Calculated properties

antiparallel bilayer of WGe2N4 sliding from AbBcBbA BaAcAaB to AbBcBbA CbBaBbC stacking, stacking written from the bottom layer up, anion sites capitalized by rev-vdW-DF2 (remark: not checked against measurements) -> lattice constant (fixed at the lone layer's) 3.012 Å, peak interlayer shear stress (out of AbBcBbA BaAcAaB stacking) 1085 MPa
Ta2C (P-3m1), dissolved Sc, rich limits set by the pure elements or spontaneous vacancies, ignoring other compounds by PBEsol on r²SCAN geometries (remark: the same calculation in r2SCAN missed its lab check) -> equilibrium activation energy of diffusion by Ta vacancies, from its most stable site (Ta-rich) 8.75 eV, equilibrium activation energy of diffusion by Ta vacancies, from its most stable site (C-rich) 7.75 eV